HSE12+SOC run on trigonal ZrNb3C2N2 (P3m1) finished: computed bandgap = 0.0 eV
LDA run on vacancy-ordered double perovskite cesium hexachloroplumbate(IV) finished: computed bandgap = 1.1 eV